* AlPtSi (F-43m): OFR2 volume 16.2 Å³ per atom